Computed values

With r²SCAN+rVV10, we obtain for sphalerite-type ZnO with S on 8.33% of the anion positions (unstrained Zn₄₈O₄₄S₄ supercell) a mean Zn charge state from Bader partitioning, positive for electron loss of 1.25 e, a mean O charge state from Bader partitioning, positive for electron loss of -1.28 e and a mean S charge state from Bader partitioning, positive for electron loss of -0.99 e.
Calculations on an interstitial Ni atom (Niᵢ) in monoclinic HfO₂ (P2₁/c) (total magnetic moment 1 μB for q = +3 and 0 μB for q = +2) with DD-r²SCAN yield a configuration-coordinate difference ΔQ between the q = +3 and q = +2 equilibrium geometries of 2.31 amu^½ Å and a maximum atomic displacement between charge states +3 and +2 of 0.16 Å.
Calculations on an N atom (bonded to 2 C and Si) of intact adsorbed SiMe2(NMe2)2 on hydroxylated anatase TiO2(001), with 4.7 terminal OH per nm² (coverage 0.78 per nm²) with HSE06 ΔSCF on r²SCAN+rVV10 geometries (remark: its lab check passed, but had no case like this; the real surface's full reconstruction is left out; at best metastable, as a reacted form is lower) yield a BE(N 1s) relative to E_vac of the surface prior to adsorption (single-line experimental calibration) of 403.94 eV.
With r²SCAN + a Boltzmann size-effect model, we obtain for Lu2Ni2Al (Immm) ((011) top surface, current along [100], single crystal with fully diffuse surfaces) (remark: not checked against measurements; its bulk resistivity comes from a calculation that missed its lab check) an electrical resistivity as a 5 nm thin film at 295 K of 15.4 micro-ohm cm, an electrical resistivity as a 10 nm thin film at 295 K of 13.0 micro-ohm cm and an electrical resistivity as a 20 nm thin film at 295 K of 11.7 micro-ohm cm.
With DD-r²SCAN, we obtain for a Ca atom occupying a Ga lattice site adjacent to a P atom occupying a N lattice site (Ca_Ga–P_N) in wurtzite GaN (total magnetic moment 0 μB for q = +1 and 1 μB for q = 0, metastable configuration at q = +1) (remark: it has rearranged away from the named sites; one vibration describes it poorly; such values missed their lab check) an effective phonon energy at charge +1, +1/0 configuration coordinate of 34 meV, a Huang–Rhys factor in charge state 0, starting from the geometry of charge state +1 of 110 and an effective phonon energy at charge 0, +1/0 configuration coordinate of 26 meV.
Calculations on the reaction O-SiMe3* + Ta(NMe2)5 → O-Ta(NMe2)4* + SiMe3(NMe2) (inhibitor's displacement; following O-H* + SiMe3(NMe2) → O-SiMe3* + HNMe2; the grafted Si is bonded to one O of the surface) on α-cristobalite SiO2(101) with 4.9 single silanols per nm² (1.63 nm² cell) with HSE06-D3(BJ)//r²SCAN+rVV10 (remark: not checked against measurements) yield a ΔE_ads before reaction (negative if bound) of -1.06 eV, a reaction energy ΔE, separated reactants → separated products of -0.36 eV, an energy of the separated products relative to the separated reactants, at the best site found of -0.46 eV, a reaction energy excluding product desorption (separated reactants to adsorbed products) of -0.79 eV and a desorption energy of the gaseous product of 0.43 eV.
Calculations on Re migration by the vacancy mechanism in Ni2Si (Pnma) (on Ni's site, paired with a vacancy of Ni, axes b < a < c) with RPBE on r²SCAN geometries (remark: not checked against measurements) yield a solute–vacancy binding enthalpy at 0 K (positive when the pair is bound) of 0.11 eV.
Calculations on the band of the antisymmetric Ti-O stretch of OH bonded to three Ti (mixed with the antisymmetric Ti-O stretch of O bonded to Mo and three Ti; 5 modes per cell) at the reacting site after the step O-H* + MoO2Cl2 → O-MoO2Cl* + HCl on TiN(111) capped by a complete O layer occupying the sites the next N layer would take, one O in three bearing H (cell covering 0.9 square nanometres) with rev-vdW-DF2 (remark: such values missed their lab check in r2SCAN+rVV10; an idealized termination; the product may have lower forms; less sure, as it couples to atoms that were held) yield an intensity-weighted band centre (harmonic) of 354 cm-1.
With PBEsol ΔSCF on r²SCAN+rVV10 geometries, we obtain for an O atom (in O2; bonded to O, and to Ga of the surface; accepting an H bond from O; one of 2 alike) of reacted H2O2 (split into O2 (on Ga) and 2 × H (on O)) on bare β-Ga2O3(010) (coverage 0.73 per nm²) (remark: not checked against measurements; the surface is metastable, as it has a lower form; other products may be lower; less sure, as electrons probably drifted into a level that the hole pulls down) an O 1s XPS chemical shift vs. O bonded to both H and O in the free H₂O₂ molecule of -3.23 eV.
Calculations on a La atom occupying a Hf lattice site adjacent to an interstitial H atom (La_Hf–Hᵢ) in hafnon (HfSiO₄) (charge -1, spin 1/2, about C1 symmetry, nucleus: O with 1 Si at 1.64 Å and 2 Hf at 2.12 to 2.27 Å, 2.09 Å from the atom with the most spin) with r²SCAN on HSE06 geometries (remark: this charge is never the stable one) yield a CQ(¹⁷O) of -2.60 MHz and a Voronoi spin population of the atom of 0.059 electrons.
With ωB97X-D3(BJ), we obtain for gaseous As(NHMe)3 (name: tris(methylamino)arsine) a zero-point energy of 4.483 eV.
With HSE06+D3(BJ), we obtain for an S vacancy decorated with 2 H atoms in the interfacial region of amorphous HfO₂ on monolayer MoS₂ (1L-MoS₂ side of interface 1, defect-interface separation 1.5 Å) (remark: one site in one model; the passivant doesn't stay bonded at the defect; a broken-symmetry spin state; its depth differs with its charge) a net spin magnetic moment in charge state +1 of 1 μ_B and a Hirshfeld spin population of the most spin-polarized atom, Mo, charge state +1 of 0.63 μ_B.
Calculations on Ru(acac)2(CO)2 adsorbed on Ru(10-15) precovered with 4.1 CH3 per nm² (1.69 nm² cell, acac: acetylacetonate) with optB88-vdW//rev-vdW-DF2 (remark: the same calculation in rev-vdW-DF2 missed its lab check on clean surfaces; an adsorbed state may be short-lived) yield a ΔE_ads relative to the clean surface (positive = weaker adsorption) of 0.99 eV.
Calculations on a Ga atom (neighbours O at 1.82, 1.85 and 1.89 Å; H at 1.60 Å; nearest metal Zn at 3.01 Å; 1.6 Å from the defect) at an O vacancy holding one H (charge 0; as H on metal; the missing O was bonded to 3 Ga; nearest metals Ga at 1.7 Å, Ga at 1.9 Å, Ga at 2.3 Å, Zn at 3.4 Å and Zn at 3.7 Å) in amorphous Ga-Zn oxide (Ga:Zn = 1:2) with r2SCAN (remark: not checked against measurements; a learned potential made the glass; it may ionize in a larger cell; this method's Ga and In couplings were 30 to 70% too small in two measured radicals; the isotropic part lacks core polarization; this form is never the stable one in HSE06) yield an isotropic hyperfine coupling a_iso of gallium-69 of 64.7 MHz, a ⁶⁹Ga hyperfine tensor principal component with the smallest absolute value of 51.6 MHz, an intermediate-magnitude principal component of the gallium-69 hyperfine interaction of 54.8 MHz and a largest-magnitude principal value of the ⁶⁹Ga hyperfine tensor of 87.7 MHz.
With r2SCAN, we obtain for Ti diffusion along the fcc Ir Σ3[11̄0](111) STGB (remark: this method missed its lab check) a migration barrier of the Ti_Ir–V_Ir complex in the [11̄0] direction of 2.56 eV and a migration barrier of the Ti_Ir–V_Ir complex in the [112̄] direction of 2.56 eV.
With harmonic transition-state theory on RPBE//rev-vdW-DF2, we obtain for the reaction Ti(N(CH3)2)2Cl2* → Ti(CH3NCH2)(N(CH3)2)Cl2* + H* on Si-terminated C54-TiSi2(111) precovered with 7.3 CH3 per nm² (1.36 nm² of surface per periodic cell) (remark: the layer has a lower arrangement that the search missed; the surface itself rearranges; counts from the reactant's rearranged layer; may include a further rebuilding of the surface; may be too fast, as any rise to the separated fragments isn't counted) a log10 γ (reaction probability per gas-phase collision with the surface, no blocking by the layer, 300 °C) of -26.7.
With rev-vdW-DF2//r²SCAN+rVV10, we obtain for the etch step (*Si)(*SiH)2SiH + Cl2(g) → (*SiH)2SiHCl + *SiCl (Cl2 breaking the Si-Si back bond) on H/Si(110) at a coverage of one H on every top-layer Si atom (computational cell spanning 1.25 nm² in the surface plane) (remark: not checked against measurements) a reaction energy ΔEr (product relative to isolated reactants) of -2.36 eV.
With HSE06//r²SCAN+rVV10, we obtain for the removal of one surface atom as CH4(g) on H-saturated 4H-SiC(0001̄) (one H on each topmost C) after 8.1 H/nm² of adsorption (simulation cell with a 0.98 nm² cross-section parallel to the surface) (remark: not checked against measurements; a rebuilt layer, which a real surface needn't reach; an upper bound; on the hexagonally stacked one of this polytype's two terraces) a removal energy at the easiest site found, with any ligands taken from the surface of 0.89 eV.
Calculations on wurtzite-structure AlN containing 4.17 at.% boron and 4.17 at.% lutetium relative to total cations (unstressed, one Al₄₄B₂Lu₂N₄₈ SQS, +P to −P along the lowest unconstrained path located, 48 f.u. switched) with LDA (remark: not checked against measurements) yield a ferroelectric switching energy barrier of 84.6 meV per formula unit.
With ωB97M-V/SMD//B3LYP-D4, we obtain for the aqueous cleavage of the Si-B bond of SiH2(OH)-BH3⁻ (a cluster model of boron-doped silicon) by HF2⁻ with NH4⁺ (3 further explicit waters, etchant at 1 mol/L, its parts already together, direct path with no adduct) (remark: this method missed its lab check) a Gibbs energy change ΔG for forming the prereaction complex from the separated reactants at 25 °C of 22.9 kJ mol⁻¹, a relative Gibbs free energy of transition state 1 (H transfer, 25 °C, separated reactants = 0) of 93.1 kJ mol⁻¹, a free energy of the intermediate before bond cleavage with respect to the isolated reactants at 25 °C of 39.5 kJ mol⁻¹ and a ΔG(separated reactants → product complex) at 25 °C of -100.2 kJ mol⁻¹.
Calculations on vacancy-mediated diffusion of substitutional P paired with a vacancy on the Al sublattice along the Σ3 (112)[11̄0] symmetric tilt boundary of CsCl-type IrAl with RPBE (remark: not checked against measurements) yield a ΔE_seg (reference: same defect in bulk IrAl, negative = segregation favored) of -0.78 eV.
Calculations on (211) cleavage of CoSi₂ (Fm3̄m) (fluorite structure, cleaved between atomic layers 1.08 Å apart, both surfaces terminated by Co and Si) with r2SCAN yield a decohesion stress at 1.05 Å opening without atomic relaxation of 23.1 GPa, a decohesion stress at 1.4 Å opening without atomic relaxation of 15.6 GPa, a decohesion stress at 1.9 Å opening without atomic relaxation of 7.30 GPa, a decohesion stress at 2.6 Å opening without atomic relaxation of 2.73 GPa and a decohesion stress at 3.6 Å opening without atomic relaxation of 0.86 GPa.
With RPBE on r²SCAN geometries, we obtain for one impact of a neutral 5 eV O atom on bare Cu(111) (incident along the normal, on a line that passes 0.71 Å from Cu at the top and 1.90 Å from Cu at the top, slab at 0 K, at the moment of the greatest force on the projectile) (remark: not checked against measurements; one trajectory, not a mean) a potential energy referenced to the undisturbed surface and a distant projectile of 1.69 eV.
With ωB97M-V/SMD//B3LYP-D4, we obtain for the first intermediate in the aqueous cleavage of the Hf-O bond of Hf(OH)3-OY(OH)2(H2O) (a cluster model of doped or mixed HfO2) by H2O2 (keeping its O-O bond) (3 further explicit waters, etchant at 1 mol/L, a path on which the metal first binds the new group; at this point: with the bond whole and a new group other than water on the metal) a Wiberg bond order (WBO) of the hafnium–oxygen bond to the leaving group of 0.47, an IAO charge on the central Hf atom of 1.68 e and a q_IAO(leaving O) of -0.82 e.
Calculations on O_i near the a-Al₂O₃/a-In₃GaZn₂O₈ interface (distance 2.3 Å into a-Al₂O₃ from interface 1, bonding: 2 O (q = +2), 1 Al + 1 In + 1 Zn (q = -2)) with HSE06 (remark: one site in one model; the defect moves or rebonds away from this site; its depth differs with its charge; this method missed its lab check) yield a (+1/0) charge transition level above the a-In₃GaZn₂O₈ VBM of 1.07 eV, an EC − Et (+1/0, a-In₃GaZn₂O₈) of 1.19 eV, a (+1/0) charge transition level above the a-Al₂O₃ VBM of 0.89 eV, an EC − Et (+1/0, a-Al₂O₃) of 4.54 eV, a (0/-2) charge transition level above the a-In₃GaZn₂O₈ VBM of 1.89 eV and an EC − Et (0/-2, a-In₃GaZn₂O₈) of 0.37 eV.
Calculations on the gas-phase ligand exchange Ir(CH2CHCHCH2)Cp + AlCl3 → Ir(CH2CHCHCH2)Cl + AlCpCl2 with ωB97X-D3(BJ) yield a reacting Ir-C bond length in reactant 1 of 2.19 Å, a Mayer bond order of the reacting Ir-C bond in the first reactant of 2.16, a Hirshfeld atomic charge on iridium in reactant 1 of 0.15 e, an internuclear distance of the reacting Al–Cl bond in the second reactant of 2.07 Å, a MBO of the reacting Al–Cl bond in reactant 2 of 1.27 and a Hirshfeld charge on Al in the second reactant of 0.54 e.
Calculations on the recoil ejection of OH from the surface of hydroxylated monoclinic ZrO₂(001), 7.5 bridging OH groups per square nanometre (one run with OH recoiling as a unit at an initial 7.275 eV along the outward normal, bound to the surface by 2 O–Zr bonds, its O starting 0.48 Å below the uppermost atom, 1.07 nm² supercell at 0 K) with r²SCAN molecular dynamics yield an increase in potential energy at t = 6.06 fs of 0.98 eV, an increase in potential energy at t = 12.74 fs of 2.43 eV, an increase in potential energy at t = 20.37 fs of 3.51 eV, an increase in potential energy at t = 27.59 fs of 4.23 eV, an increase in potential energy at t = 38.09 fs of 4.91 eV and an increase in potential energy at t = 49.99 fs of 5.27 eV.
Calculations on the gas-phase protolysis ScCp2Cl + HCl → ScCpCl2 + CpH with ωB97X-D3(BJ) yield a 298 K reaction entropy at 1 bar of 44.9 J/(mol K) and a ZPE contribution to the enthalpy of reaction of 6.7 kJ mol⁻¹.
Calculations on an extra lanthanum atom in a borosilicate glass with four B to 15 Si atoms (charge state 0, averaged over the lowest-energy site in each cell) with DD-PBE0 on r²SCAN geometries (remark: not checked against measurements; the glass is a bond-switching model; charge or spin leaves the guest in some cells) yield a solution energy relative to a free lanthanum atom of -3.10 eV.
With r²SCAN+rVV10 on rescaled rev-vdW-DF2 geometries, we obtain for Sn in place of one Ru atom 2.1 Å below the Al/Ru-terminated RuAl(110) surface (remark: the same calculation in rev-vdW-DF2 missed its lab check on pure metals; the slab may have a lower magnetic state) a substitution energy referenced to solid α-Sn and solid Ru of 0.84 eV and a segregation energy relative to the equivalent site 4.2 Å below the surface (negative if this site is favored) of -0.44 eV.
Calculations on the reaction N (adatom) + Si (top layer) → N (top layer) + Si (adatom) (an adatom's exchange into the top layer) on clean Si₀.₇₅Ge₀.₂₅(001)-(2×1) surface, pseudomorphically strained to Si (−1.0% strain) (cell cross-section 2.36 nm² parallel to the surface) with rev-vdW-DF2//r²SCAN+rVV10 (remark: not checked against measurements; may be too high, as neighbouring dimers tilt alike at a saddle; one random arrangement of the alloy) yield an activation energy barrier (Ea) of 0.69 eV and a barrier for the back reaction out of an intermediate of 0.26 eV.
With r²SCAN on r²SCAN+rVV10 geometries, we obtain for an O atom (in CHO2; bonded to C, and to In of the surface; one of 2 alike) of the adsorbed product of the step OH* + HCOOH → O2CH* + H2O on (111) facet of In₂O₃ in the bixbyite structure, hydroxylated to 3.4 bridging OH per nm² (coverage 0.56 × 10¹⁴ cm⁻²) (remark: the product may have lower forms) a ground-state QTAIM charge of O of -1.24 e, a Bader charge on O in the core-hole state, including the charge of the hole of -0.72 e, a change in adsorbate Bader electron population from the ground state to the core-hole state (overestimates electron transfer) of 0.20 and a range of initial-state O 1s core-level shifts among like atoms (max − min) of 0.09 eV.